Calculated properties

1. CoZr3Ni2Si3 (P3m1), -2% biaxial strain in the (0001) plane: PBE atomic volume 16.5 Å3/atom
2. monoclinic Br2Cl3F3 (Cm), -3.6% strain along [010], no Poisson relaxation: LDA (remark: doubtful: it relaxed to a cell whose proportions differ from the given one's by over 8%) calculated lowest direct band-gap energy E_dir 1.239 eV
3. hexagonal ErHf (P-6m2): PBEsol a-axis length 3.264 Å, unit cell dimension c 5.233 Å, D_calc 11.89 g/cm^3, mean nearest-neighbour (NN) spacing 3.225 Å
4. orthorhombic Pb2HfTiO6 (Pmm2): PBE+U (remark: doubtful) directional harmonic mean hole mass ⟨1/m_h*⟩⁻¹ 0.560 m_0
5. monoclinic Bi3SbSeTe5 (Pm), -2.4% axial strain in the [100] direction: GFN1-xTB (tight binding) atomic volume 29.2 Å3/atom
6. Ba2Zr2Ge3O12 (R-3): PET-OMat-S (machine-learned potential) elastic stiffness c44 48.75 GPa, Hill-averaged Poisson ratio 0.321, speed of sound (longitudinal, polycrystalline) 5.250 km s⁻¹, isotropic aggregate V_S 2.696 km s⁻¹, Debye temperature (elastic) 384.7 K
7. Sn2SiGeO8 (Pm): GW (G₀W₀@PBE) calculated lowest direct band-gap energy E_dir 2.849 eV
8. orthorhombic TaNbO5 (Pmc21), -1.5% axial strain in the [100] direction: PBE directional harmonic mean hole mass ⟨1/m_h*⟩⁻¹ 1.708 m_0